Computed values

compound & symmetry & functional & result \\
\hline
FePb$_2$Sb & P4/nmm & r2SCAN+rVV10 & density 9.31 g/cm³; energy above competing phases 90 meV/atom; cohesive energy 3.42 eV/atom; states at Fermi level 0.51 per eV per atom \\
K3OsNb2O6(BO3)2 & Ima2 & r2SCAN & density 4.55 g/cm³; energy above competing phases 16 meV/atom; cohesive energy 5.91 eV/atom \\
Cr$_2$SnSe$_5$ & Pnna & r2SCAN+rVV10 & density 5.78 g/cm³; cohesive energy 3.73 eV/atom \\
Fe$_2$Au$_5$As$_3$ & Pmn2$_1$ & r2SCAN+rVV10 & density 13.56 g/cm³; energy above competing phases 53 meV/atom; cohesive energy 3.83 eV/atom; states at Fermi level 0.25 per eV per atom \\
Ni$_3$Fe$_5$AlCr$_3$O$_{15}$N & Cm & r2SCAN & density 5.26 g/cm³; cohesive energy 5.35 eV/atom \\
MnRh$_2$O$_5$H & P6$_3$/mmc & r2SCAN & density 6.42 g/cm³; energy above competing phases 43 meV/atom; cohesive energy 4.65 eV/atom \\
MnVO4 & Cm & r2SCAN+U & density 4.45 g/cm³; energy above competing phases 39 meV/atom \\
K$_2$TaTcO$_5$F & Cmmm & r2SCAN & density 5.94 g/cm³; energy above competing phases 49 meV/atom; cohesive energy 5.60 eV/atom \\
Cr$_2$GeO$_5$ & P4$_1$ & r2SCAN+U & density 5.09 g/cm³; energy above competing phases 42 meV/atom \\
Pa$_2$Sn$_4$O$_9$ & P1 & r2SCAN & density 7.31 g/cm³; cohesive energy 5.88 eV/atom \\
AlSeF$_7$ & P1 & r2SCAN & density 2.95 g/cm³; energy above competing phases 42 meV/atom; cohesive energy 4.04 eV/atom \\
LaHfSbO$_6$ & P$\bar{1}$ & r2SCAN+rVV10 & density 7.52 g/cm³; energy above competing phases 1 meV/atom; cohesive energy 6.47 eV/atom \\